Calculated properties

| Formula | Space group | Case | Functional | Remark | Result |
|---|---|---|---|---|---|
| Cr$_{4}$Mo | No. 87 | - | DFT (LDA) | - | cell volume per atom 11.7 Å³/atom |
| Sn$_{2}$AsTe | No. 164 | Te-site P (site 2 of 2), substituted fraction x = 1/9 | DFT-PBEsol | - | substitutional energy 0.59 eV |
| HfMoN2 | P-6m2 | (11-20) surface, 7.3 Å film | DFT-PBEsol | - | workfunction 4.11 eV |
| In$_{2}$PdPtBa (100) | No. 129 | film thickness 7.1 Å | DFT-PBEsol | doubtful: the cells may differ in a second way, such as a distortion that only some of them made, so their differences needn't come from the stated change | workfunction 3.61 eV |
| InAgMgSe$_{2}$S | No. 8 | - | DFT-HSE06 | - | computed E$_{gap}$ 1.18 eV |
| Ta4Mo3 | R3m | (11-20) surface, 11.3 Å film | DFT-HSE06 | doubtful: it includes the strain energy of another functional's geometry | surface energy σ 2.87 J/m² |
| NbV5Mo2 | I4/mmm | neutral Nb vacancy, 32-atom cell | PBEsol+DMFT | - | largest local d moment surviving at long times in the paramagnet 0.510 μB; max. instantaneous d moment 1.979 μB |
| Ba2MnPt3Sn4 | P-4m2 | - | DFT (LDA) | - | electronic density of states near the Fermi level (within about 0.4 eV) 0.580 states/eV per atom; DOS spin polarization near E$_{F}$ -5.57 %; maximum local spin moment 3.802 μB |
| HfAs (001) | No. 63 | film thickness 17.5 Å | r2SCAN+SOC | - | workfunction 3.28 eV |
| CaAuBi2 | P4/nmm | - | r2SCAN+D3(BJ)-ATM | - | electronic density of states near the Fermi level (within about 0.4 eV) 0.509 states/eV per atom |
| Pd$_{2}$Pt$_{5}$Fe$_{5}$ | - | (100) film, roughly 12 angstroms thick, using the ordered phase's crystallographic axes, outermost iron atoms replaced by cobalt | DFT-HSE06 | - | net spin moment 1.48 μB/atom |
| Mg2La | P63/mmc | Pb substituting for Mg (site 1 of 2), 1 in 24 | rev-vdW-DF2 | doubtful: it includes the strain energy of another functional's geometry | substitutional energy -0.90 eV |
| NbHf$_{2}$C$_{3}$ | No. 164 | neutral C monovacancy (next to 3 Hf and 3 Nb), 24-atom supercell, elemental reference states | DFT-PBEsol | - | defect formation energy 1.11 eV |
| Ca$_{3}$NTe | No. 221 | - | LAK | - | electronic density of states near the Fermi level (within about 0.4 eV) 0.311 states/eV per atom |
| Os$_{2}$SrO$_{6}$ (10$\bar{1}$1) | No. 162 | film thickness 6.8 Å | DFT-PBEsol | - | electron affinity 4.00 eV |
| Cr$_{2}$Ti | - | (10-10) film, ~8 Å thick, outermost Cr replaced by Fe | DFT (LDA) | - | net spin moment 0.00 μB/atom |
| Zn$_{2}$Hg$_{2}$SeTe$_{3}$ | No. 6 | neutral Hg monovacancy (site 4 of 4), 32-atom supercell, elemental reference states | r2SCAN+D4 | doubtful | defect formation energy 1.15 eV |
| BiSn$_{2}$Ba$_{3}$O$_{9}$ | No. 164 | neutral Ba monovacancy (site 2 of 2), 30-atom supercell | DFT-r2SCAN | - | mean radial displacement of the defect's first coordination shell (positive outward) 0.069 Å; maximum host-atom displacement 0.154 Å |
| Ag$_{2}$Au$_{3}$Ba$_{3}$ | No. 63 | - | DFT-PBEsol | - | compression modulus 42 GPa |
| Pd | Fm-3m | (111) surface, 17.9 Å film | DFT-PBEsol | - | electronic density of states near the Fermi level (within about 0.2 eV) 2.242 states/eV per atom |
| CoLaSrH$_{6}$ (110) | No. 216 | film thickness 10.3 Å | rMS-RPBEl | - | electronic density of states near the Fermi level (within about 0.2 eV) 0.196 states/eV per atom; DOS spin polarization near E$_{F}$ 81.57 %; maximum local spin moment 1.273 μB |
| potassium silver carbonate | No. 54 | neutral O self-interstitial, 24-atom supercell | EV93 | - | net spin magnetization integrated over the cell 1.998 μB; maximum local spin moment 0.679 μB |
| In$_{6}$N$_{2}$P$_{3}$Sb | No. 6 | - | v2-sregTM | - | electronic density of states near the Fermi level (within about 0.4 eV) 0.095 states/eV per atom |
| TiAu2Sn | P4/mmm | neutral Ti-on-Au antisite, 32-atom cell, from the pure elements | DFT-HSE06 | doubtful: it includes the strain energy of another functional's geometry | defect formation energy -0.56 eV |
| NbZr$_{2}$HfN$_{4}$ (110) | No. 123 | film thickness 6.7 Å | HSE03 | - | computed E$_{gap}$ 0.00 eV |
| In$_{2}$ScS$_{4}$ | No. 74 | In-site Ga (4-fold site), substituted fraction x = 1/8 | AM05 | - | electronic density of states near the Fermi level (within about 0.4 eV) 0.364 states/eV per atom |
| RuMoHf$_{2}$ (110) | No. 123 | film thickness 6.8 Å | HSEsol | - | computed E$_{gap}$ 0.00 eV |
| Zn$_{4}$Sc$_{5}$La | - | (101) film, approximately 10 Å thick, indexed in the unit cell of the ordered structure | DFT-r2SCAN | - | electronic density of states near the Fermi level (within about 0.2 eV) 1.081 states/eV per atom |
| NbWMo2 | Fm-3m | - | DFT-PBEsol | - | electronic density of states near the Fermi level (within about 0.4 eV) 0.494 states/eV per atom |
| PdKCsH$_{2}$ (110) | No. 107 | film thickness 9.0 Å | TPSS | - | electron affinity 1.51 eV |
| Ta$_{2}$AgNaN$_{4}$ | No. 82 | - | DFT-PBEsol | - | E$_{f}$ -0.70 eV/atom |
| AgYS$_{2}$ | No. 19 | Y-site Zr, 12.5% Zr doping | DFT-HSE06 | - | computed widest band gap in the vicinity of the Fermi level 1.965 eV; computed energy gap between occupied and unoccupied states 0.000 eV |